DFT results

Q: What does r²SCAN+D4 give for a free-standing 2D crystal of Ga6Te4SeS [Cm, No. 8] (layer count 2)?
A: The cleavage energy is 0.24 J/m2.

Task: estimate the HISS result for the (11-20) surface of BaMg2Au [R3m] (7.2 Å film) (remark: doubtful: it includes the strain energy of another functional's geometry).
Answer: surface energy 0.58 J/m2

Q: What does AM05 give for K3NaNb4O12 [Im-3m, No. 229] (remark: doubtful: it includes the strain energy of another functional's geometry)?
A: The formation energy is -2.59 eV/atom.

Q: What does SevenNet-l3i5 (machine-learned potential) give for Na substituting for Ga in wolframite-type GaTaO4 [P2/c] (1 in 4)?
A: The substitution energy is 4.19 eV.